r²SCAN+U predicts that monoclinic CuVO₃ [C2/c] has a density ρ of 4.44 g/cm^3 and a signed distance to the hull of all other phases (positive above) of 38 meV atom⁻¹.

r²SCAN predicts that hexagonal Sr₃ZnAl₄ [P6₃mc] has an E_f of -0.28 eV per atom.